Calculated properties

formula  symmetry  system  method  result
O3I  P-1  -  PBE0@PBE  calculated smallest direct gap 3.866 eV
Hf2GeSiO8  I-4  Zr incorporated on the Hf sublattice (site 1 of 2), 1 in 4  PBE  lattice constant a 4.841 Å; lattice constant c 10.61 Å; mean distance from the doped site to its 8 nearest neighbours 2.223 Å